Calculations on an In atom (bonded to 6 O at 2.08 to 2.31 Å) in amorphous InGaZnO4 of low density (4.75 g/cm³) (defect-free, quenched sample 7) with r2SCAN (remark: such values missed their lab check, which had only other elements; a learned potential made the glass) yield a quadrupole coupling C_Q of ¹¹⁵In of 144 MHz and a field-gradient asymmetry η of 0.77.
With r2SCAN, we obtain for an In atom (bonded to 4 O; 3.31 Å from the defect) at an O vacancy holding one H (charge +1; as H on metal; the missing O was bonded to 4 In; nearest metals In at 2.0 Å, In at 2.3 Å, In at 2.6 Å, In at 2.6 Å and In at 3.5 Å) in a-In–Ga–Zn–O with cation ratio In:Ga:Zn = 4:1:1 (remark: such values missed their lab check, which had only other elements; a learned potential made the glass) a quadrupole coupling C_Q of ¹¹⁵In of -155 MHz and a field-gradient asymmetry η of 0.37.
Calculations on an In atom (bonded to 4 O and 1 H; to 5 O without the defect; 2.09 Å from the defect) at an O vacancy holding two H (charge 0; as two H on metals; the missing O was bonded to 2 In and 2 Ga; nearest metals Ga at 1.7 Å, Ga at 2.2 Å, In at 2.4 Å, In at 2.4 Å and Zn at 3.6 Å) in a-In–Ga–Zn–O with cation ratio In:Ga:Zn = 4:2:3 with LAK on r2SCAN geometries (remark: such values missed their lab check, which had only other elements; a learned potential made the glass) yield a quadrupole coupling C_Q of ¹¹⁵In of -71 MHz.
Calculations on an In atom (bonded to 5 O; 3.29 Å from the defect) at an O vacancy holding one H (charge +1; as H on metal; the missing O was bonded to 3 In; nearest metals In at 2.1 Å, In at 2.3 Å, In at 2.6 Å, In at 2.9 Å and In at 3.3 Å) in amorphous In-Ga-Zn oxide (In:Ga:Zn = 5:1:6) with r2SCAN (remark: such values missed their lab check, which had only other elements; a learned potential made the glass) yield a quadrupole coupling C_Q of ¹¹⁵In of -124 MHz and a field-gradient asymmetry η of 0.78.
Calculations on an In atom (bonded to 6 O; 3.12 Å from the defect) at interstitial H (charge +1; as a hydroxyl; nearest metals Zn at 2.3 Å, Ga at 2.4 Å, Zn at 2.7 Å, In at 2.8 Å and Ga at 2.9 Å) in amorphous In-Ga-Zn oxide (In:Ga:Zn = 3:1:2) with HSE06 on r2SCAN geometries (remark: such values missed their lab check, which had only other elements; a learned potential made the glass) yield a quadrupole coupling C_Q of ¹¹⁵In of -297 MHz.
With LAK on r2SCAN geometries, we obtain for an In atom (bonded to 6 O at 2.12 to 2.30 Å) in non-crystalline In-Ga oxide of metal composition In:Ga = 3:1 (non-defective cell, melt-quench realization 4) (remark: such values missed their lab check, which had only other elements; a learned potential made the glass) a quadrupole coupling C_Q of ¹¹⁵In of 156 MHz.
With LAK on r2SCAN geometries, we obtain for an In atom (bonded to 5 O at 2.06 to 2.27 Å) in amorphous In-Ga oxide (In:Ga = 2:1) (defect-free, quenched sample 1) (remark: such values missed their lab check, which had only other elements; a learned potential made the glass) a quadrupole coupling C_Q of ¹¹⁵In of -269 MHz.
With HSE06 on r2SCAN geometries, we obtain for an In atom (bonded to 5 O; 3.55 Å from the defect) at interstitial H (charge -1; as a hydroxyl; nearest metals Ga at 2.5 Å, Ga at 2.6 Å, In at 2.8 Å, Ga at 3.1 Å and Ga at 3.1 Å) in a-In–Ga–Zn–O with cation ratio In:Ga:Zn = 2:1:1 (remark: such values missed their lab check, which had only other elements; a learned potential made the glass; it may ionize in a larger cell; metals trap two of the electrons, and in HSE06 such forms are almost never as stable as charge +1; includes a lasting rearrangement of the glass; the sign means little, as η is near 1) a quadrupole coupling C_Q of ¹¹⁵In of -327 MHz.
With r2SCAN with semicore states, we obtain for an In atom (bonded to 6 O at 2.12 to 2.34 Å) in In₂O₃ in the amorphous phase (non-defective cell, melt-quench realization 3) (remark: such values missed their lab check, which had only other elements; a learned potential made the glass) a quadrupole coupling C_Q of ¹¹⁵In of 205 MHz.
Calculations on an In atom (bonded to 5 O at 2.07 to 2.25 Å) in non-crystalline In-Zn oxide of metal composition In:Zn = 1:1 (non-defective cell, melt-quench realization 4) with HSE06 on r2SCAN geometries (remark: such values missed their lab check, which had only other elements; a learned potential made the glass) yield a quadrupole coupling C_Q of ¹¹⁵In of 191 MHz.
Calculations on an In atom (bonded to 5 O at 2.05 to 2.20 Å) in non-crystalline In-Ga oxide of metal composition In:Ga = 1:1 (non-defective cell, melt-quench realization 2) with r2SCAN (remark: such values missed their lab check, which had only other elements; a learned potential made the glass) yield a quadrupole coupling C_Q of ¹¹⁵In of -144 MHz and a field-gradient asymmetry η of 0.61.
With r2SCAN, we obtain for an In atom (bonded to 6 O; 2.62 Å from the defect) at interstitial H (charge -1; as a hydroxyl; nearest metals Zn at 2.5 Å, In at 2.6 Å, Zn at 2.6 Å, Zn at 2.9 Å and Zn at 3.0 Å) in amorphous In-Ga-Zn oxide (In:Ga:Zn = 1:1:2) (remark: such values missed their lab check, which had only other elements; a learned potential made the glass; it may ionize in a larger cell; metals trap two of the electrons, and in HSE06 such forms are almost never as stable as charge +1; includes a lasting rearrangement of the glass) a quadrupole coupling C_Q of ¹¹⁵In of -62 MHz and a field-gradient asymmetry η of 0.69.